DFT results

Compound & Symmetry & Case & experimental value & Theory & Remark & Result \\
\hline
InSb (indium antimonide) & - & (110) slab, terminated by InSb over InSb, from the bulk band edges & electron affinity 4.59 eV (single crystal, (110) face, photoelectric threshold minus gap) & r2SCAN+rVV10 & - & conduction band minimum below the vacuum level 4.60 eV \\
Sr2Sn & Pnma & Sb on Sn's site & - & HSE & - & E(+/0) - E_VBM 0.59 eV; E_CBM - E(+/0) 0.00 eV \\
GaAl3Sb4 (gallium aluminum antimonide) & No. 215 & (100) slab, terminated by a half-occupied layer of Al over 2 Sb & - & r2SCAN+rVV10 & - & surface energy 1.00 J m-2 \\
GaN (gallium nitride) & - & N_i–Si_Ga pair & - & r²SCAN & - & association energy (Si_Ga^{+} + N_i^{+} ⇌ (Si_Ga–N_i)^{2+}, isolated defects minus complex) -0.46 eV; association energy (Si_Ga^{+} + N_i^{0} ⇌ (Si_Ga–N_i)^{+}, isolated defects minus complex) 0.49 eV; association energy (Si_Ga^{+} + N_i^{-} ⇌ (Si_Ga–N_i)^{0}, isolated defects minus complex) 1.25 eV \\
NbPdSi (niobium palladium silicide) & No. 62 & v_Nb^{0} center, Nb-rich & - & r²SCAN & - & unrelaxed defect formation energy 2.55 eV; change in total magnetic moment 0.0 μB \\
diamond (C) & - & C_i–Al_C pair & - & r²SCAN & Al_C–C_i(+2) has rearranged away from the named sites & E(2+/0) - E_VBM 0.79 eV \\
Y2ZnO4 (yttrium zinc oxide) & No. 12 & Sm_Y center, 4i, frac. coords. 0.34 0 0.19, growth conditions minimizing the defect's E_form & - & r2SCAN with HSE06 band edges & further charges may be stable & defect formation energy at mid-gap 0.03 eV \\
Ti2SnO6 (titanium tin oxide) & No. 162 & O_i center & - & HSE & - & E(3+/2+) - E_VBM 0.36 eV; E_CBM - E(3+/2+) 3.11 eV; E(2+/0) - E_VBM 1.45 eV; E_CBM - E(2+/0) 2.03 eV; E(0/2−) - E_VBM 2.80 eV; E_CBM - E(0/2−) 0.68 eV \\
Y-Co-Ga compound Y6Co2Ga & No. 71 & (100) slab, terminated by Y over Y and Y2Co2Ga & - & r²SCAN & - & mean in-plane tensile surface stress 0.4 N/m \\
ScHf4N5 & I4/m & dilute O solute on N's site & - & r²SCAN & - & solution energy at the solubility limit 0.95 eV; change in volume on solute incorporation 0.2 Å³ per solute atom \\
Mg2GaPN4 & No. 31 & Co_Mg center, in the growth regime where the defect forms most readily & - & r2SCAN with HSE06 band edges & - & defect formation energy at mid-gap 1.45 eV \\
Ba2CaTe3 (barium calcium telluride) & No. 164 & K_Ba center, in the growth regime where the defect forms most readily & - & r2SCAN+rVV10 with HSE06 band edges & further charges may be stable & defect formation energy at mid-gap -0.15 eV \\